DFT results

Crystal & Symmetry & Theory & Result \\
\hline
SrMnAsBi & I4/mmm, #139 & PET-OMat-S (machine-learned potential) & lowest zone-center optical phonon frequency (negative if imaginary) 35.04 cm-1 \\
ordered ZrS1.25Te0.75 & Pm, #6 & r²SCAN+rVV10 & calculated band-gap energy 0.00 eV \\